Simulation summary

HSE06 run on Ca4MgTeS4 (space group Immm, orthorhombic) (remark: doubtful: it includes the strain energy of another functional's geometry) finished: ΔE_mix vs. Immm Ca4MgS5 and Immm Ca4MgTe5 = 46.55 meV per atom